DFT results

RPBE//r2SCAN+rVV10 run on (0001) face of β-Si3N4 bearing 6.0 NH2 and 6.0 NH per 100 Å², reaction N-Zr(C5H5)(NMe2)2* + N2H4 → N-Zr(C5H5)(NMe2)(NHNH2)* + HNMe2 (co-reactant's ligand exchange; following N-H* + ZrCp(NMe2)3 → N-Zr(C5H5)(NMe2)2* + HNMe2; the grafted Zr is bonded to one NH of the surface), periodic cell with a 1.50 nm² cross section (remark: not checked against measurements) finished: pre-reaction adsorption energy (negative = energetically favorable) = 0.05 eV, ΔE_rxn (separated reactants → separated products) = -0.20 eV, E_rxn at the preferred site among those considered (non-interacting reactants to non-interacting products) = -0.57 eV, reaction energy from isolated reactants to adsorbed products (before desorption) = 0.61 eV, desorption energy of the gas-phase product = -0.81 eV
transition-state theory on HSE06-D3(BJ)//r2SCAN+rVV10 run on hydroxylated bixbyite In2O3(111), with 3.4 bridging OH per nm², reaction O-H* + SnI4 → O-SnI3* + HI (first ligand exchange), 1.78 nm² cell (remark: r2SCAN+rVV10 missed its lab check on barriers; a lower path may exist; the products lie above the transition state; the saddle may be that of another motion) finished: log10 of the rate constant in s⁻¹ from the adsorbed state at 100 °C = -7.0, log10 of the rate constant in s⁻¹ from the adsorbed state at 200 °C = -2.5, log10 of the rate constant in s⁻¹ from the adsorbed state at 300 °C = 0.3, log10 of the rate constant in s⁻¹ from the adsorbed state at 400 °C = 2.4
B2GP-PLYP-D3(BJ)//ωB97X-D3(BJ) run on gas-phase dissociative ionization e⁻ + MnCp(CO)(NCMe) → Mn(CO)(NCMe) + Cp⁺ + 2 e⁻, NCMe: acetonitrile (remark: not checked against measurements; a ground state's spin is unsure; spin-contaminated) finished: thermochemical onset at 0 K = 11.49 eV
ωB97X-D3(BJ) run on transition state of the gas-phase ligand exchange Nb(N(CH3)2)5 + BH3 → NbH(N(CH3)2)4 + BH2N(CH3)2, step 2 of 2 on the singlet surface finished: absolute value of the imaginary frequency = 139 cm⁻¹, Σq_Hirshfeld (atoms of reactant 1) = 0.22 e
r2SCAN run on zircon-type ZrSiO4, complex of P at the Si position and H in an interstitial position (P_Si–H_i), charge state -2, C1 symmetry (remark: the structure may be metastable in r2SCAN) finished: length of the defect's H-P bond = 1.386 Å, net spin magnetic moment = 0 μB
LAK on r2SCAN geometries run on amorphous indium gallium zinc oxide with an atomic ratio of In:Ga:Zn = 3:2:1, O atom (bonded to 2 In and 1 Ga; 2.63 Å from the defect) at an O vacancy (charge +2; the missing O was bonded to 4 In; nearest metals In at 2.3 Å, In at 2.4 Å, In at 2.6 Å, In at 2.7 Å and Ga at 3.3 Å) (remark: such values missed their lab check; a learned potential made the glass; the structure isn't a minimum in HSE06) finished: ¹⁷O C_Q = 5.06 MHz
harmonic transition-state theory on rev-vdW-DF2 run on formation of HCO* and H* from HCHO* on the Ir(111) slab with EtCp preadsorbed at a surface density of 1.9 nm⁻², simulation cell of 1.61 nm² in the surface plane (remark: this method missed its lab check on clean surfaces' barriers; any barrier to entering the layer is left out; the saddle is mainly another motion than the bond's breaking) finished: log10(s_r) at 300 °C, with s_r the reactive sticking coefficient without blocking by the layer = 0.0
DD-RSH-CAM run on InAl7N8 [Cm], Pt at the Al position (PtAl), chemically ordered alloy, 2a site, 4 N neighbors, mean bond length 1.91 Å finished: zero-phonon line for hole capture in charge state -1 = 2.94 eV, lattice reorganization energy λ (h⁺ capture, initial q = -1) = 0.56 eV, ⟨ħω⟩ (h⁺ capture, initial q = -1) = 75 meV, lower bound on the Huang–Rhys factor S for hole capture in charge state -1 = 7.5, classical NMP hole-capture barrier (initial charge state -1) = 2.50 eV, emission peak energy for radiative hole capture in charge state -1 = 2.37 eV
r2SCAN run on diamond cubic Si [Fd-3m], Au on Si's site next to interstitial Li, in its lowest form at each charge (remark: the spin is unsure) finished: (+1/0) charge transition level above the VBM = 0.11 eV, linear pressure coefficient of ε(+1/0) − E_VBM = -5 meV/GPa, pressure coefficient of the (+1/0) transition level relative to the conduction band, as depth below the CBM = -13 meV/GPa
PBEsol on HSE06 geometries run on monoclinic ZrO2 [P21/c], Bi on Zr's site, charge 0, spin 1/2, about C1 symmetry, nucleus: Zr with 7 O at 2.05 to 2.28 Å, 3.95 Å from the atom with the most spin (remark: this charge is never the stable one) finished: ⁹¹Zr quadrupole coupling constant C_Q = -23.1 MHz, spin density integrated over the atom's Voronoi cell = 0.008 electrons
r2SCAN run on H interstitial in amorphous In-W-O (In:W = 5:1), q = -1, H–In = 1.87 and 1.94 Å, nearest O at 2.54 Å from H (remark: a learned potential made the glass; this method's wavenumbers just missed their lab check) finished: ω_max of H (harmonic) = 1366 cm⁻¹, Bader charge of the hydrogen atom = -0.40 e
RPBE on r2SCAN geometries run on Ti2AlC [P63/mmc], Cd diffusion by exchange with a vacancy, substitutional on the Al site, paired with V_Al (remark: not checked against measurements; activation energies built on it missed their lab check) finished: E_m in the (001) plane = 0.80 eV, energy of the highest solute–vacancy exchange transition state above the lowest-energy solute–vacancy pair = 0.54 eV
r2SCAN run on substitutional S on Cu sites at the (112)[1-10] symmetric tilt grain boundary of θ-phase CuAl2, Cu substitutional site, 0.3 Å off the boundary plane, 1 solute/0.83 nm² (remark: not checked against measurements; the solute relaxes over 1 Å off that site) finished: segregation energy from its most stable form, off the lattice sites beside an empty Cu site, in bulk CuAl2 (negative if bound) = -0.99 eV
rev-vdW-DF2 run on loss of one I atom from adsorbed CH2ICH to the W(110) surface, leaving CH2CH* and I* (remark: not checked against measurements) finished: reaction energy for separately adsorbed reactants and products = -2.48 eV
DD-PBE0 on HSE06 geometries run on cubic diamond (carbon), complex of Mg on a lattice site and O on a lattice site (MgC–OC), charge 0, spin 1, about Cs symmetry, nucleus: C with 3 C at 1.49 to 1.50 Å and 1 Mg at 2.43 Å, with the most spin (remark: the ground state is unsure) finished: A_iso(¹³C) = 66.9 MHz, dipolar part of the ¹³C hyperfine interaction, (A∥ − A_iso)/2 = 38.1 MHz, spin density integrated over the atom's Voronoi cell = 0.644 electrons
PW6B95-D3(BJ)//ωB97X-D3(BJ) run on encounter complex in the gas-phase protolytic reaction of TiCl4 with CH3SH yielding Ti(CH3S)Cl3 and HCl, singlet state (remark: not checked against measurements) finished: enthalpy change from the free reactants at 298 K = -33.6 kJ mol⁻¹